Crystal & Space group & System & Functional & Remark & Result \\
\hline
Ir(111) with a terrace F density of 3.9 per nm² & - & etch step *IrF + *F → IrF2(g) (the Ir is an adatom, and takes F from the terrace), 1.02 nm^2 surface supercell & r2SCAN+rVV10 & a structure isn't fully relaxed & q_Bader(Ir, reacting atom) at the TS 0.77 e; q_Bader(F, reacting atom) at the TS -0.56 e \\
gas-phase ligand-exchange reaction Nb(CH3)3Cl2 + Si2H6 → NbH(CH3)2Cl2 + CH3SiH2SiH3 & - & - & ωB97X-D3(BJ) & - & R_Nb–C (reacting bond in reactant 1) 2.13 angstrom; Mayer bond order of the reacting Nb-C bond in the first reactant 1.13; Hirshfeld partial charge on the Nb atom of the first reactant 0.79 e; separation between the Si and H atoms of the second reactant's reacting bond 1.49 angstrom; MBO of the reacting Si–H bond in reactant 2 0.95; second reactant's Hirshfeld charge on the reaction-site silicon atom 0.2 e \\
dissociation of adsorbed HCO into adsorbed CH and O on Cu(111) & - & - & RPBE//rev-vdW-DF2 & not checked against measurements & reaction energy for separately adsorbed reactants and products 0.82 eV \\
CH3CHC(C)O adsorbed on Ru(10-15) & - & - & r2SCAN+rVV10//rev-vdW-DF2 & the same calculation in rev-vdW-DF2 missed its lab check & ΔEf (vs. CH4(g), H2O(g), H2(g)) 2.75 eV \\
hafnium zirconium oxide (HfZrO4) & Pc & interstitial carbon atom, ordered alloy, lowest-energy configuration along the migration path & r2SCAN & a rival form or path lies close; not checked against measurements & Ω_rel for q = -2 with EF at the valence-band maximum 11.6 Å³; relaxation volume at charge -2, Fermi level at the bottom of the conduction band 7.5 Å³ \\
α-cristobalite SiO2(101) surface with a single-silanol density of 4.9 nm⁻² & - & reaction O-Hf(NEt2)3* + H → O-Hf(NEt2)2(NEtCHMe)* + H2 (hydrogen abstraction by a radical; following O-H* + Hf(NEt2)4 → O-Hf(NEt2)3* + HNEt2; the grafted Hf is bonded to one O and one OH of the surface), periodic surface cell, 1.63 nm² & rev-vdW-DF2//r2SCAN+rVV10 & not checked against measurements; no saddle was found & overall reaction barrier, maximum energy rise from any state to a subsequent state, including product desorption 0.04 eV \\
W(110), with half a layer of O in threefold hollows (2×1) & - & reaction SiMe3(NMe2) → C5H14NSi* + H* (by C-H scission, on the surface's metal atoms; SiMe3(NMe2) = (dimethylamino)trimethylsilane), 1.13 nm² cell & r2SCAN+rVV10 & - & q_Bader of the reacting C atom at the transition state 0.63 e; q_Bader of the reacting H atom at the transition state -0.42 e \\
an S vacancy with added 2 F near the interface of amorphous SiO2 on monolayer MoS2 & - & 1.5 Å into the monolayer MoS2 from interface 1 & HSE06+D3(BJ) & one site in one model; shallow levels aren't counted; a nearby site is lower; a lower state of another sort isn't counted; the defect moves or rebonds away from this site; includes a wider rearrangement of the stack & stable defect charge at EF = EV of 1L-MoS2 2 e; thermodynamically stable charge state q at EF = Ec of monolayer MoS2 -1 e \\
free-standing ZrO2(111) (cubic P-43m parent phase, thickness of 5 cation layers) & - & at -3% biaxial strain, bare, held to its symmetry & r2SCAN+rVV10 & not checked against measurements; keeps its phase only while its symmetry is held & separation of cation layers 1 and 2 (layer 1 at the face with positive polarization charge) 3.075 angstrom; separation of cation layers 2 and 3 (layer 1 at the face with positive polarization charge) 3.076 angstrom; separation of cation layers 3 and 4 (layer 1 at the face with positive polarization charge) 3.071 angstrom; separation of cation layers 4 and 5 (layer 1 at the face with positive polarization charge) 3.010 angstrom \\
atomic nitrogen adsorbed on the silicon-terminated (111) surface of NiSi2 & - & 2.0 N/nm², most stable site & BEEF-vdW on rescaled rev-vdW-DF2 geometries & the same calculation in rev-vdW-DF2 missed its lab check on pure metals & nitrogen adsorption energy ΔE_ads referenced to NH3(g) − 3/2 H2(g) (negative values are exothermic) 1.48 eV \\
Si & - & interstitial zirconium atom, charge +1, spin 3/2, about Td symmetry, nucleus: Si with 4 Si at 2.35 to 2.36 Å, 5.96 Å from the atom with the most spin, mean of 12 alike & PBEsol on HSE06 geometries & - & net spin within the atom's Voronoi cell 0.011 electrons \\
glassy InGaZnO4 & - & Zn atom (bonded to 4 O; 3.64 Å from the defect) at interstitial H (charge -1; as a hydroxyl; nearest metals Zn at 2.3 Å, Zn at 2.5 Å, Zn at 2.6 Å, In at 2.7 Å and Ga at 3.3 Å) & r2SCAN & not checked against measurements; a learned potential made the glass; it may ionize in a larger cell; metals trap two of the electrons, and in HSE06 such forms are almost never as stable as charge +1; without the cell's charged background, about 0.2 eV higher per unit of positive charge; with the core hole its sign may differ & Zn 1s binding energy shift in the initial-state approximation, relative to the Zn mean in the pristine film -0.38 eV; defect-induced initial-state shift in the Zn 1s binding energy of the same atom -0.41 eV \\
wurtzite CoO(0001) with 5.7 bridging OH per nm² (a model of cobalt's native oxide) & - & reaction O-H* + MoO2Cl2 → O-MoO2Cl* + HCl, 1.40 nm² cell, gas at 10 Pa & transition-state theory on optB88-vdW//r2SCAN+rVV10 & r2SCAN+rVV10 missed its lab check on sticking probabilities; a lower path may exist; a structure isn't fully relaxed; includes a rearrangement of the surface; other bonds change too; the adsorbed product is no minimum; this method nearly closes the oxide's gap & log10(r_net / s⁻¹) per site at 150 °C, competing reactions neglected -4.0; log10(r_net / s⁻¹) per site at 250 °C, competing reactions neglected -1.0; log10(r_net / s⁻¹) per site at 350 °C, competing reactions neglected 1.1; log10(r_net / s⁻¹) per site at 450 °C, competing reactions neglected 2.6 \\
SiO2 on Si(111) & - & O atom (bonded to 2 Si at 1.62 Å with an angle of 148°; 2.5 Å from the defect's centre; 1.0 Å into the amorphous SiO2 from the interface) at interstitial H (charge +1; 0.7 Å into the Si from the interface) in a stack & r2SCAN ΔSCF on HSE06 geometries & atoms' shifts narrowly missed their lab check; one small model of the interface & O 1s XPS peak shift toward higher binding energy from the average position inside the amorphous SiO2 before the defect is introduced -0.14 eV \\
the gas-phase reaction Ca(thd)2 → Ca(thd) + thd & - & thd: 2,2,6,6-tetramethyl-3,5-heptanedionato & a collision-limit estimate on ωB97M(2)//PBE0-D3(BJ) & not checked against measurements & upper-limit estimate of log10(k∞ / s⁻¹) at T = 200 °C -35.3; upper-limit estimate of log10(k∞ / s⁻¹) at T = 300 °C -25.3; upper-limit estimate of log10(k∞ / s⁻¹) at T = 400 °C -18.3 \\
O vacancy near the interface of Hf0.5Zr0.5O2/SiO2 on the (001) surface of Si & - & 2.2 Å into the amorphous SiO2 from interface 1, the upper (001) face of Si against SiO2, at a site bonded to 2 Si, Fermi level at the VBM of Si, against O2 molecules & r2SCAN & one site in one model; not converged with the cell's size; not checked against measurements & defect formation energy in charge state +2 7.91 eV; defect formation energy in charge state +1 6.65 eV \\
clean Mo(110) surface & - & reaction MoO2Cl2 → MoO2Cl* + Cl* at a full inhibitor layer of ethanol (bound by EtOH → C2H5O* + ½ H2; 5.9 per nm²), less one molecule per cell,, simulation cell cross-section 1.54 nm² & r2SCAN+rVV10 & an unconfirmed saddle; the reference layer relaxed to a lower form & shorter reacting Mo-Cl distance at the transition state 2.63 angstrom; TS Mo···Cl distance, longer reacting contact 2.79 angstrom; r‡(Mo–Mo) of the reacting pair 2.50 angstrom \\
dissociative attachment process e + CFBr → Br + CF⁻ in the gas phase & - & - & B2GP-PLYP-D3(BJ)//ωB97X-D3(BJ) & not checked against measurements & reaction threshold energy from thermochemistry at 0 K 2.13 eV \\
gaseous Ta(NEt2)2⁺ & - & singlet, rearranged, cation of: bis(diethylamido)tantalum & ωB97X-D3(BJ) & a ground state's spin is unsure & minimum Ta-N distance 1.921 angstrom \\
a shorted capacitor of polar (Pca21) Hf0.5Zr0.5O2 (111) between Ru(0001) electrodes & - & 6 cation planes thick, ordered alloy, hcp Ru strained to fit the film, abrupt single-domain model, polarization counted from cubic fluorite, with La in place of all the outermost cations and 1/2 O removed for each outermost cation at its top interface, polarized away from the top interface & LDA on r2SCAN+rVV10 geometries & not checked against measurements & electric field across the film thickness (negative when opposing the polarisation) -3.2 MV/cm \\
the aqueous oxidation of the Si-Si bond of Si(SiH3)(OH)2-SiH3 (a cluster model of silicon) by H2O2 with NH3 & - & 3 further explicit waters, etchant at 1 mol/L, its parts already together, multistep oxidation & ωB97M-V/SMD//B3LYP-D4 & this method missed its lab check & relative electronic energy of the pre-reactive complex (separated reactants set to zero) -49.2 kJ mol⁻¹; electronic energy of transition state 1 (silicon–oxygen bond formation) referenced to the infinitely separated reactants -23.1 kJ mol⁻¹; electronic energy of the intermediate (IM, adduct) relative to the separated-reactant asymptote -45.5 kJ mol⁻¹; electronic energy of the second transition state relative to the separated reactants (Si-O forms, Si-Si breaks, O-O breaks and H transfer) -23.5 kJ/mol; ΔE_elec of the product complex vs. separated reactants -600.7 kJ mol⁻¹ \\
reaction Co(CH3N(CH3)CH2CHN(CH3)CH3)Cl* → Co(CH3N(CH3)CH2CHN(CH3)CH3)* + Cl* on Co(0001) & - & - & r2SCAN+rVV10//rev-vdW-DF2 & the same calculation in rev-vdW-DF2 missed its lab check; its magnetic state may differ from rev-vdW-DF2's & activation barrier relative to the adsorbed reactant 0.17 eV \\
intermetallic TiAl3 & I4/mmm & interstitial carbon (C_i) diffusion, highest-D direction, near-isotropic, exposed to CH4 and H2 each at 1 bar, Henrian behavior and no compound precipitation assumed & RPBE + harmonic transition-state theory on rescaled r2SCAN geometries and vibrations & not checked against measurements; beyond the dilute limit, so only a formal value & log10 P (permeability in atoms/m/s, T = 800 °C) 12.2 \\
P6_3mc ZnO with a substitutional F_O concentration of 8.8×10²⁰ cm⁻³ (2.08% of O sites) & - & non-SOC calculation, ordered array of neutral impurities, host at its undoped r2SCAN lattice constants & LAK on r2SCAN geometries & not checked against measurements & ΔEV on doping (host-core aligned) -0.019 eV; unfolded weight at the valence band edge Ev 94 %; F contribution to the valence band maximum 0.1 %; ΔEC on doping (host-core aligned) -0.059 eV; Bloch character retained by the conduction band edge 99 %; fluorine character of the conduction band edge 0.5 % \\